Computed values

| crystal | symmetry | system | functional | remark | result |
|---|---|---|---|---|---|
| Li4CuMn3(PO4)4 | Pm | - | r2SCAN+U | - | energy above hull 8 meV/atom; density 3.57 g/cm³ |
| Ti₂Ir₉Zn | No. 123 | 193Ir Mössbauer effect | r2SCAN meta-GGA | - | mean isomer shift against Ir metal 0.51 mm/s |
| ErFeO₃ orthoferrite | - | - | r2SCAN+U | 4f moments left out | log moment slope with log volume 0.12; hydrostatic bulk modulus 198 GPa |
| Mg₄ZnIn₅ | No. 123 | - | r2SCAN meta-GGA | - | unscreened plasma energy of free electrons 8.25 eV; least unscreened plasma energy over polarisations 6.90 eV; lowest plasmon 11.49 eV; plasmonic quality −ε1/ε2 at 633 nm 1.4; sunlight absorbed by an opaque piece 14 %; daylight through a 10 nm film 13 % |
| Li2P2S6 | C2/m | - | r2SCAN meta-GGA | - | distance to the next valence band 0.19 eV |
| Pb2CdUO8 | Cmmm | - | r2SCAN meta-GGA | - | electron density of states mass 3.5 m_e; effective density of conduction states at 300 K 1.6e+20 per cm³; distance to the next conduction band 0.36 eV; hole mass 1.7 m_e; hole density of states mass 1.8 m_e; effective density of valence states at 300 K 5.9e+19 per cm³ |
| AuSiAs | No. 5 | - | r2SCAN meta-GGA | - | nearest neighbours (Si–Si) 2.37 Å; nearest neighbours (Si–As) 2.39 Å; nearest neighbours (Au–Si) 2.40 Å |
| BaPtP₂ | No. 10 | - | HSE06 hybrid DFT | - | calculated band gap 0.00 eV |